formula  space group  case  method  calculated minimum vertical band gap [eV]  experiment
ordered Hf₀.₅Ti₀.₅S₃  Pm  -  HSE06+D3(BJ)  1.502  -
Al₄ScP₅  I4̄  -  B1WC  2.708  -
Zn₂Cd₃Se₂Te₃  Imm2  (010)-plane biaxial strain: +1%  HLE16  1.516  -
diamond (C)  -  applied [001]–[110] shear of +3.38%  GW (G₀W₀@HSE06)  7.226  unstrained C (diamond, Fd-3m): smallest direct gap = 7.02 eV (single crystal, 295 K, type IIb, optical)
AlIn3O6  R3  -  HSE06  3.498  -
BiLaO₂Se  P2₁/m  -1.5% [001] uniaxial strain  PBEsol  2.411  -
ordered Mg₀.₂Cd₀.₈Se  R3m  -  HSE06  1.726  -
YSc₅O₉  P3m1  -  r²SCAN  4.296  -